Calculated properties

formula, symmetry, case, method, remark, result
trigonal ZrSc4N2, P-3m1, -, DFT (r2SCAN), the magnetic order is undecided, magnetic moment 0.1 μ_B/atom
monoclinic CoMgCuO3, P21/m, spin-paired calculation, r2SCAN+U, -, atomic volume 10 A^3/atom